Calculated properties

Compound	Case	Theory	Remark	Result
Ge(111), with one H on each top Ge atom	etch step (*Ge)Si(OH)3 + H(g) → *Ge• + SiH(OH)3(g) (H• breaking the last Si-Ge back bond, from the Si side), 1.25 nm² cell	HSE06-D3(BJ)//r2SCAN+rVV10 with a CCSD(T) cluster correction	not checked against measurements	overall reaction energy, separated reactants to separated products -1.05 eV; ΔE_rxn (separated reactants → adsorbed products, before desorption) -1.34 eV; desorption energy of the volatile product 0.29 eV
a-Zr2Al2O7	reaction Al-O + H2 → Al-H + H-O of one molecule with one Al-O bond, one site selected for a low-lying product, d(Al–O) = 1.81 Å, attacked Al with 5 O neighbors, leaving O with 2 Al and 1 Zr, ∠ at O = 104° and 136° from this bond	r2SCAN on r2SCAN+rVV10 geometries	the same calculation in r2SCAN+rVV10 missed its lab check on reaction energies; a learned potential made the glass; other bonds change too; the search is unsure in glasses with a metal; the attacked bond doesn't fully break	energy of reaction from the separated gas molecule and glass, negative when energetically favored 1.00 eV
CH3CHCHC(CH3)O(ads) → CH3CCHC(CH3)O(ads) + H(ads) on Al/Cu-terminated η2-CuAl(001) in the b < c < a axis setting	-	optB88-vdW//rev-vdW-DF2	not checked against measurements	reaction energy relative to isolated adsorbed species, without coadsorbate interactions 0.86 eV
W(110) with 0.9 F per nm² on its terrace	etch step *WF5 + *F → WF6(g) (the W is an adatom, and takes F from the terrace), 1.13 nm² cell	RPBE//r2SCAN+rVV10	not checked against measurements; the initial surface has a lower form	ΔE_rxn including desorption of the products 1.48 eV; surface reaction energy before product desorption 1.21 eV
dissociation of adsorbed SiHI2 into adsorbed SiI2 and H on the F-covered, Si-terminated Mo3Si(110) surface (14.8 F nm⁻²)	periodic surface cell of 1.35 square nanometres	RPBE//rev-vdW-DF2	not checked against measurements; the surface itself rearranges; the layer rearranges into a higher form than its reference, and a lower one may exist; the layer rearranges into a lower form than its reference; the layer has a lower arrangement that the search missed; may include a further rebuilding of the surface	reaction energy relative to isolated adsorbed species, without coadsorbate interactions -0.42 eV
bare α-quartz SiO2(0001), closed by siloxane bridges	reaction SiH(NMe2)3 → SiH(NMe2)2* + NMe2* (dissociative adsorption), 1.44 nm² cell	RPBE//r2SCAN+rVV10	not checked against measurements; another bond may react more easily; may be largely strain	energy of reaction from isolated reactants to product 4.55 eV
surface step NH* + O* → OH* + N* over Hf/N-terminated HfN(100)	-	r2SCAN+rVV10//rev-vdW-DF2	not checked against measurements	reaction energy relative to isolated adsorbed species, without coadsorbate interactions 0.80 eV
transfer of SiH2 from adsorbed cyclo[CH(SiH2)CHCHCHCH] to the Si-terminated HfSi(210) surface (axes b < c < a) to leave adsorbed cyclopentadienyl	-	RPBE//rev-vdW-DF2	not checked against measurements	reaction energy relative to isolated adsorbed species, without coadsorbate interactions -1.02 eV